Within PBEsol on r2SCAN+rVV10 geometries, a freestanding Hf0.5Zr0.5O2 membrane with (001) faces and 6 cation layers, derived from the polar oIII polymorph (Pca2_1) (P ∥ c, Hf/Zr layer-ordered, 1×2 supercell, passivated by 2 OH⁻ on the +P face and 2 H⁺ on the −P face, 1 Zn_Hf + 1 V_O per 53 Å², dopants in the central layers) (remark: not checked against measurements; the doped film is only metastable; includes a rearrangement of a face) is found to have an E_sol relative to wurtzite ZnO (taken up) and monoclinic HfO2 (given off) of 1.122 eV per Zn.